formula & space group & system & theory & remark & result \\
\hline
H-adatom-decorated Hf_Mo in isolated 1L 2H-MoTe$_2$ & - & - & r2SCAN+rVV10 & the same atoms are lower as another defect; such values missed their lab check & (+1/0) donor level above the valence band -0.17 eV; (+1/0) donor level below the conduction band 1.34 eV; charge-state transition energy E(+1/0) on the absolute vacuum scale -5.24 eV; (0/-1) acceptor level above the valence band 0.45 eV; (0/-1) acceptor level below the conduction band 0.72 eV; charge-state transition energy E(0/-1) on the absolute vacuum scale -4.62 eV \\
alpha-Al2O3 & R-3c & interstitial Cu, net spin 2 μB at charge +3 and 1 μB at charge +2 & HISS & this method missed its lab check & (+3/+2) triple donor level above the valence band 1.11 eV; (+3/+2) triple donor level below the conduction band 8.33 eV \\
Si & - & nitrogen–nickel defect pair (N$_\text{Si}$–Ni$_\text{i}$), overall spin moment 1 μB when the defect charge is 0, 0 μB when it is -1 & r²SCAN & this method missed its lab check & (0/-1) acceptor level above the valence band 0.31 eV; (0/-1) acceptor level below the conduction band 0.47 eV \\
cubic Al$_8$As$_7$Sb & F$\bar{4}$3m, No. 216 & substitutional lead on the aluminum site (Pb$_\text{Al}$), ordered alloy, 16e site, CN = 4 (As), mean bond 2.48 Å & r2SCAN with HSE06 band edges & spin-orbit coupling matters here, and is left out; a charge may not be stable; this method missed its lab check & (0/-1) acceptor level above the valence band 1.65 eV; (0/-1) acceptor level below the conduction band 0.00 eV \\
wurtzite BeO & P63mc & Pb on Be's site & DD-RSH-CAM & spin-orbit coupling matters here, and is left out; the host's gap may be too wide & (+2/+1) double donor level above the valence band 4.40 eV; (+2/+1) double donor level below the conduction band 7.27 eV; (+1/0) donor level above the valence band 5.14 eV; (+1/0) donor level below the conduction band 6.52 eV; (0/-1) acceptor level above the valence band 9.32 eV; (0/-1) acceptor level below the conduction band 2.34 eV \\
Al$_5$O$_{12}$Y$_3$ garnet & - & substitutional carbon on the oxygen site (C$_\text{O}$) & HSE & an unsure finite-size correction; the host's gap may be too narrow & (+6/+4) transition level above the valence band 1.60 eV; (+6/+4) transition level below the conduction band 4.69 eV \\
GaN & - & boron–indium defect pair (B$_\text{Ga}$–In$_\text{Ga}$), most favourable atomic arrangement for each defect charge & r²SCAN & one charge would lose its carrier to a band; not checked against measurements & (+1/0) donor level above the valence band -0.32 eV; dε(+1/0)/dP, referenced to the VBM -43 meV/GPa; pressure derivative of the (+1/0) level depth below the conduction-band minimum 79 meV/GPa \\
zinc-blende CSi & - & substitutional iron on the silicon site (Fe$_\text{Si}$), overall spin moment 4 μB when the defect charge is 0, 5 μB when it is -1 & r²SCAN & this method missed its lab check & (0/-1) acceptor level above the valence band 0.92 eV; (0/-1) acceptor level below the conduction band 0.80 eV \\
InGaZnO4 & P2/m & Si on Ga's site next to a vacancy of In, with its cations ordered, on the In site with 6 O neighbours at a mean 2.19 Å, net spin 1 μB at charge -1 and 0 μB at charge -2 & HISS & this method missed its lab check & (-1/-2) double acceptor level above the valence band 1.83 eV; (-1/-2) double acceptor level below the conduction band 2.22 eV \\
cassiterite (O$_2$Sn) & - & substitutional iron on the tin site (Fe$_\text{Sn}$), overall spin moment 3 μB when the defect charge is +1, 4 μB when it is 0 & HISS & this method missed its lab check & (+1/0) donor level above the valence band 0.76 eV; (+1/0) donor level below the conduction band 3.29 eV \\
rutile GeO2 & P42/mnm & vanadium (V, which isn't a vacancy) on Ge's site, in its lowest form at each charge & HSE & not checked against measurements & (+1/0) donor level above the valence band 0.74 eV; dε(+1/0)/dP, referenced to the VBM -2 meV/GPa; pressure derivative of the (+1/0) level depth below the conduction-band minimum 54 meV/GPa \\
rhombohedral Bi2Te3 & R-3m & interstitial W & DD-RSH-CAM & a lower state may be missing; spin-orbit coupling matters here, and is left out; less sure for a partly filled d or f shell; this method missed its lab check & (+3/+2) triple donor level above the valence band 0.66 eV; (+3/+2) triple donor level below the conduction band 0.04 eV \\